Simulation summary

- Ca3Th2UN6 [C2/m]: r²SCAN V$_{zz}$(Th) 38.3 ×10²¹ V/m², quadrupole asymmetry parameter for thorium 0.05, absolute value of eQV_zz/h at the thorium nucleus 2883 MHz, highest Th NQR frequency 865 MHz
- SrAg$_2$PbF$_8$ [Pmmm]: r²SCAN formation energy per atom -2.32 eV atom⁻¹
- CsBiMnCl$_6$ [P312]: r²SCAN+U+rVV10 shifted to the HSE06 gap photon energy hν at the 1 per micron onset of direct absorption 4.85 eV, computed offset of the absorption onset above the band gap 0.06 eV, photon energy hν at the 10 per micron onset of direct absorption 5.26 eV, direct contribution to the absorption coefficient at 589 nm 0.00 per μm, limiting efficiency of a 0.5-micrometre-thick solar cell based on the direct absorption spectrum 0.0 %
- CuMnIn$_4$Se$_8$ [R3m]: r²SCAN+rVV10 bulk elastic modulus 66 GPa
- Na$_9$ScMo$_6$O$_{24}$ [R$\bar{3}$]: r²SCAN ΔE$_{hull}$ 15 meV per atom, cohesive energy 5.21 eV atom⁻¹, D$_{calc}$ 3.27 g/cm³
- Ag2MnCl6 [P21/c]: r²SCAN+U nearest-neighbour bond length d(Mn–Cl) 2.31 angstrom, nearest-neighbour bond length d(Ag–Cl) 2.52 angstrom
- BaZn2O3 [Immm]: r²SCAN with spin–orbit coupling spin-splitting energy ΔE (VB) 0.00 meV, valence-band spin-splitting coefficient α 0.00 eV Å, conduction-band spin splitting 0.00 meV, coefficient α of the linear-in-k spin splitting in the conduction band 0.00 eV Å
- Ti$_4$InSn [C2/m]: r²SCAN C11 206 GPa, C12 81.4 GPa, C13 59.4 GPa, C22 184 GPa, C23 99.5 GPa, C33 189 GPa